Calculated properties

| Formula | Symmetry | Case | Method | Remark | Result |
|---|---|---|---|---|---|
| Mo3ReS6Se2 | Cm | - | r2SCAN+rVV10 | - | D(E) averaged from about 0.4 eV below to about 0.4 eV above EF 0.219 states/eV per atom |
| tetragonal Cu₂CeGe₂ | I4/mmm | - | PBE | doubtful | D(E) averaged from about 0.4 eV below to about 0.4 eV above EF 1.169 states/eV per atom; electron spin polarization in an energy window around EF 57.66 % |
| orthorhombic PdCoFe₂ | Pmma | - | optB88-vdW | - | D(E) averaged from about 0.4 eV below to about 0.4 eV above EF 0.773 states/eV per atom; electron spin polarization in an energy window around EF -59.42 %; highest spin magnetic moment among all atomic sites 2.888 Bohr magnetons |
| L12 ZrAl3 | Pm-3m | - | PBEsol | - | D(E) averaged from about 0.4 eV below to about 0.4 eV above EF 0.437 states/eV per atom; ħω_p (directional average) 6.704 eV; ρ × λ (directional average) 9.523 10⁻¹⁶ Ω m²; alloy formation energy referenced to the Fm-3m phases of zirconium and aluminum -482.7 meV/atom |
| C49 titanium disilicide | Cmcm | neutral titanium vacancy defect, 30-atom cell | PBEsol | - | D(E) averaged from about 0.4 eV below to about 0.4 eV above EF 0.287 states/eV per atom |
| BeTa2 | I4/mcm | - | PBE | - | D(E) averaged from about 0.4 eV below to about 0.4 eV above EF 0.686 states/eV per atom |
| rhombohedral cobalt aluminide (CoAl) | R-3m | - | PBE | doubtful | D(E) averaged from about 0.4 eV below to about 0.4 eV above EF 0.446 states/eV per atom |
| trigonal W₂Nb₃C₂N₃ | P3m1 | neutral interstitial oxygen atom, 40-atom cell | PBE | - | D(E) averaged from about 0.4 eV below to about 0.4 eV above EF 0.174 states/eV per atom |
| hexagonal PbZr₃Hf₂ | P-6m2 | neutral zirconium self-interstitial, 24-atom cell | PBE | - | D(E) averaged from about 0.4 eV below to about 0.4 eV above EF 0.905 states/eV per atom |
| fcc iridium | - | neutral interstitial carbon atom, 27-atom cell | r2SCAN | - | D(E) averaged from about 0.4 eV below to about 0.4 eV above EF 0.887 states/eV per atom |
| rhombohedral ordered Zr₀.₅Ti₀.₅N | R-3m | hafnium dopant on a zirconium site, 25% Hf | PBEsol | - | D(E) averaged from about 0.4 eV below to about 0.4 eV above EF 0.362 states/eV per atom |
| orthorhombic platinum silicide | Pnma | zinc dopant on a platinum site, 1 in 16 | PBE | - | D(E) averaged from about 0.4 eV below to about 0.4 eV above EF 0.274 states/eV per atom |
| tetragonal Ir₂Sr | I4₁/amd | under -1% of biaxial strain in the (001) plane | PW91 | - | D(E) averaged from about 0.4 eV below to about 0.4 eV above EF 0.948 states/eV per atom |
| hexagonal CuSrSb | P6₃/mmc | neutral copper vacancy defect, 24-atom cell | PBEsol | doubtful: the average over energy may be far from the value at the Fermi level itself, and can even change the other way | D(E) averaged from about 0.4 eV below to about 0.4 eV above EF 0.168 states/eV per atom |
| rhombohedral lithium osmate (LiOsO₃) | R-3c | bismuth dopant on an osmium site, 1 in 8 | LDA | - | D(E) averaged from about 0.4 eV below to about 0.4 eV above EF 0.544 states/eV per atom |
| monoclinic Cu₂ZnCa₃O₆ | P2/m | - | r2SCAN | - | D(E) averaged from about 0.4 eV below to about 0.4 eV above EF 0.139 states/eV per atom |